Ca5Mg (space group P-62m), neutral Ca vacancy (next to 10 Ca and 2 Mg), 36-atom cell
functional: DFT-LDA
N(E) within ~0.4 eV of EF: 1.205 states/eV per atom

Y4ZnSe3 (space group I4/mmm), V_Y (q = 0) center (next to 5 Se and 1 Zn), 32-atom supercell
functional: r2SCAN meta-GGA
N(E) within ~0.4 eV of EF: 0.488 states/eV per atom

ordered TaW0.5Mo0.5 (space group F-43m), Ag_Mo center, substitution level 1/8
functional: HISS
N(E) within ~0.4 eV of EF: 0.584 states/eV per atom

Sc3Rh7P4 (space group C2/m), V_Rh (q = 0) center (site 2 of 4), 28-atom supercell
functional: DFT (PBEsol)
remark: doubtful: the average over energy may be far from the value at the Fermi level itself, and can even change the other way
N(E) within ~0.4 eV of EF: 0.545 states/eV per atom

ScTe2 (space group C2/m), W substituting for Sc, 1 in 10
functional: HSEsol
N(E) within ~0.4 eV of EF: 0.255 states/eV per atom

MnNi5Se8 (space group I-4m2)
functional: r2SCAN meta-GGA
remark: doubtful
N(E) within ~0.4 eV of EF: 0.485 states/eV per atom
electron spin polarization in an energy window around EF: -47.43 %
maximum local spin moment: 3.875 μB

ordered SrGa1.5Al0.5 (space group P-6m2)
functional: rMGGAC
N(E) within ~0.4 eV of EF: 0.400 states/eV per atom

Ca3GaO (space group Pm-3m), Cd_Ga center, substitution level 1/8
functional: r2SCAN meta-GGA
N(E) within ~0.4 eV of EF: 0.510 states/eV per atom

TiW2MoAl12 (space group Pmm2), V_Al (q = 0) center (site 7 of 8), 32-atom supercell
functional: r2SCAN meta-GGA
N(E) within ~0.4 eV of EF: 0.266 states/eV per atom

Sc6Al2N (space group Fm-3m), H_i (q = 0) center, 36-atom supercell
functional: optB88-vdW
N(E) within ~0.4 eV of EF: 0.864 states/eV per atom

NbW5Mo2 (space group C2/m), Nb_W (q = 0) center (next to 2 Nb and 6 W), 24-atom supercell
functional: DFT (PBEsol)
N(E) within ~0.4 eV of EF: 0.469 states/eV per atom

Ti6Ga2C (space group P-62m), Nb substituting for Ti (14-fold site), 1 in 18
functional: DFT (PBEsol)
N(E) within ~0.4 eV of EF: 0.893 states/eV per atom

UAuCu4 (space group F-43m), Cu_U (q = 0) center, 24-atom supercell
functional: DFT (PBEsol)
remark: not the ground state
N(E) within ~0.4 eV of EF: 1.229 states/eV per atom
electron spin polarization in an energy window around EF: 57.06 %
net spin magnetisation per cell: 5.212 μB
maximum local spin moment: 1.533 μB

VPt2Pd6 (space group Fmmm), Cu substituting for Pt, 1 in 6
functional: WC
N(E) within ~0.4 eV of EF: 0.973 states/eV per atom

Ag9In5 (space group P3m1), Al_In center (site 2 of 5), doped with 6.67% aluminum
functional: HSE06 hybrid DFT
N(E) within ~0.4 eV of EF: 0.290 states/eV per atom

Ca2MgZnBi4 (space group I-4m2), V_Ca (q = 0) center, 32-atom supercell
functional: r2SCAN meta-GGA
remark: doubtful
N(E) within ~0.4 eV of EF: 0.258 states/eV per atom

ScHfPd4Pt2 (space group P-4m2)
functional: HSE06 hybrid DFT
N(E) within ~0.4 eV of EF: 0.304 states/eV per atom

BaAg2Sn3 (space group P6/mmm), V_Ba (q = 0) center, 36-atom supercell
functional: r²SCAN+SOC
N(E) within ~0.4 eV of EF: 0.345 states/eV per atom

La2Ir3CuAl4 (space group C222)
functional: DFT (PBEsol)
N(E) within ~0.4 eV of EF: 0.686 states/eV per atom

ZrCo2Zn (space group P4/mmm), Cd_Zn center, substitution level 1/8
functional: r2SCAN meta-GGA
N(E) within ~0.4 eV of EF: 0.306 states/eV per atom

RhCuSe4 (space group P2/m), Fe substituting for Cu, 1 in 4
functional: WC
N(E) within ~0.4 eV of EF: 0.390 states/eV per atom
electron spin polarization in an energy window around EF: -29.20 %
net spin magnetisation per cell: 2.96 μB
maximum local spin moment: 2.881 μB

BaSrCa2Pt (space group P4/mmm)
functional: HSE06 hybrid DFT
N(E) within ~0.4 eV of EF: 0.660 states/eV per atom

VTa3NbC5 (space group R3m), neutral Ta vacancy (site 2 of 3), 40-atom cell
functional: HSE06 hybrid DFT
N(E) within ~0.4 eV of EF: 0.252 states/eV per atom

Sn7Ge4Si (space group P3m1)
functional: r2SCAN meta-GGA
N(E) within ~0.4 eV of EF: 0.093 states/eV per atom

Ru2AgAu3O10 (space group Pmm2)
functional: rev-vdW-DF2
N(E) within ~0.4 eV of EF: 0.255 states/eV per atom

Zr5Mo (space group P4/mmm)
functional: DFT (PBEsol)
N(E) within ~0.4 eV of EF: 1.465 states/eV per atom

La2Ni3Pd2Au2 (space group Fmm2)
functional: MS-PBEl
N(E) within ~0.4 eV of EF: 0.656 states/eV per atom

Hf3Ti2N5 (space group I4/mmm), neutral H interstitial, 50-atom cell
functional: r²SCAN+D3(BJ)-ATM
N(E) within ~0.4 eV of EF: 0.379 states/eV per atom

Lu5Ga3O (space group Fmmm), neutral Ga vacancy (9-fold site), 36-atom cell
functional: HISS
N(E) within ~0.4 eV of EF: 0.351 states/eV per atom

In2Al2NAs3 (space group Amm2)
functional: r2SCAN meta-GGA
N(E) within ~0.4 eV of EF: 0.156 states/eV per atom

Ta2NbAl9 (space group I4/mmm), Fe_Al center (site 4 of 4), substitution level 1/36
functional: r2SCAN meta-GGA
N(E) within ~0.4 eV of EF: 0.210 states/eV per atom
electron spin polarization in an energy window around EF: -12.81 %
net spin magnetisation per cell: 4.1 μB
maximum local spin moment: 3.185 μB

Ag3In5Sn (space group Cm), neutral Ag-on-In antisite (site 3 of 5), 27-atom cell
functional: r²SCAN+SOC
N(E) within ~0.4 eV of EF: 0.377 states/eV per atom